{"compound": "monoclinic Mg2Ag4SiGeTe8", "space_group": "C2", "method": "DFT-HSE06", "remark": "doubtful: it includes the strain energy of another functional's geometry", "mixing enthalpy with respect to I-4 MgAg2GeTe4 and I-4 MgAg2SiTe4 [meV per atom]": 0.283}